Simulation summary

transition-state theory on rev-vdW-DF2//r2SCAN+rVV10 gives the reaction [C6H13S]* + HfCl4 → Cl* + [C6H13S]HfCl3* at a full inhibitor layer of hexanethiol (bound by HexSH → C6H13S* + ½ H2; 5.7 per nm²), less one molecule per cell, on pristine Ru(0001) (1.57 nm² cell, gas at 10 Pa) (remark: not checked against measurements; from a constrained structure, not a true saddle; the product can fall back, so it assumes a further step that takes 1 s; the top may be a constrained point on the way into the layer; with estimated vibrations) a base-10 logarithm of the per-site net rate in s⁻¹ at 150 °C, assuming no competing reactions of -7.9, a base-10 logarithm of the per-site net rate in s⁻¹ at 250 °C, assuming no competing reactions of -7.2 and a base-10 logarithm of the per-site net rate in s⁻¹ at 350 °C, assuming no competing reactions of -8.0.
RPBE at r2SCAN's lattice predicts that C on Si's site in 3C-SiC (space group F-43m) (3C polytype, charge 0, Td symmetry, local vibrational mode: the 2nd highest of 2, 3-fold degenerate, in a phonon gap) (remark: its lab check passed, but had no case like this) has a harmonic wavenumber ν̃ of 705 1/cm.
ωB97X-D3(BJ) predicts that gaseous Cu(acac)(N2) (name: (acetylacetonato)(dinitrogen)copper) has a Hirshfeld charge on Cu of 0.42 e, a total Hirshfeld charge of the acac fragment of -0.43 e and a Hirshfeld charge on the dinitrogen ligand of 0.02 e.
CCSD(T)//ωB97X-D3(BJ) predicts that the gas-phase dissociative ionization e⁻ + SiOClBr → SiClBr⁺ + O + 2 e⁻ (remark: not checked against measurements) has a thermodynamic threshold (T = 0 K) of 14.90 eV.